NiTe2 (Pa-3): theory against experiment

### Lattice constant a
| source | value | notes |
|---|---|---|
| measured | 6.374 Å | pyrite, synthesized under high pressure |
| DFT-PBEsol | 6.31 Å | calculated |
| PBE+D3(BJ) | 6.324 Å | calculated |
| DFT-r2SCAN | 6.39 Å | calculated |